First-principles data

We ran HSE06 on N replacing O near the interface of an amorphous HfO2 layer on amorphous InGaZn4O7 (within a-HfO2, 5.5 Å beyond interface 2, first shell of 4 Hf) (remark: one site in one model; one charge is only metastable; includes a wider rearrangement of the stack; not converged with the cell's size; this method missed its lab check; includes rebonding) and found that its vertical trap level E_T − E_V(a-InGaZn4O7) for charge +1 → +2 is 0.30 eV, its E_rel (q: +1 → +2, after the vertical transition) is 2.21 eV and its offset ΔQ of the potential energy minima in the configuration coordinate diagram, +2/+1 is 32.8 amu^½ Å.

When Ga interstitial near the amorphous Al2O3/amorphous InGaZn4O7 interface (depth 0.2 Å in amorphous Al2O3 measured from interface 1, bonds to 4 O in the +3 charge state and to 3 O and 2 Zn in the +1 state) is calculated with HSE06 (remark: one site in one model; one charge is only metastable; includes a wider rearrangement of the stack; the defect moves or rebonds away from this site; not converged with the cell's size; its depth differs with its charge; this method missed its lab check; includes rebonding), the vertical trap level E_T − E_V(a-InGaZn4O7) for charge +2 → +3 is 0.94 eV, the E_rel (q: +2 → +3, after the vertical transition) is 2.14 eV and the offset ΔQ of the potential energy minima in the configuration coordinate diagram, +3/+2 is 26.9 amu^½ Å.